First-principles data

According to HSE06, N_O + H near the interface of amorphous Al₂O₃ on amorphous InGa₃Zn₂O₈ (distance from interface 1 into the amorphous InGa₃Zn₂O₈: 0.2 Å) (remark: one site in one model; the passivant doesn't stay bonded at the defect; this method missed its lab check) has an isotropic N-14 hyperfine coupling constant of the atom with the largest spin density, charge state +5 of 13.2 MHz.

At the HSE06 level, near-interfacial V_O defect with one N atom added, a-HfO₂ on a-InGa₃Zn₂O₈ (distance from interface 1 into the amorphous InGa₃Zn₂O₈: 1.4 Å) (remark: one site in one model; this method missed its lab check) shows an isotropic N-14 hyperfine coupling constant of the atom with the largest spin density, charge state +2 of 31.8 MHz.

At the HSE06 level, V_O + N near the interface of amorphous Al₂O₃ on beta-Ga₂O₃(2̄01) (distance from interface 1 into the amorphous Al₂O₃: 1.1 Å) (remark: one site in one model; this method missed its lab check) shows an isotropic N-14 hyperfine coupling constant of the atom with the largest spin density, charge state 0 of 25.2 MHz.

At the HSE06 level, an O vacancy with added NH near the interface of amorphous Al2O3 on amorphous InGaZnO4 (6.4 Å into the amorphous InGaZnO4 from interface 1) (remark: one site in one model; the passivant doesn't stay bonded at the defect; its depth differs with its charge; this method missed its lab check) shows an isotropic N-14 hyperfine coupling constant of the atom with the largest spin density, charge state +3 of 22.8 MHz.

According to HSE06, near-interfacial V_O defect with one N atom added, a-HfO₂ on a-InGaZn₄O₇ (distance from interface 1 into the amorphous HfO₂: 0.2 Å) (remark: one site in one model; this method missed its lab check) has an isotropic N-14 hyperfine coupling constant of the atom with the largest spin density, charge state +3 of 22.5 MHz.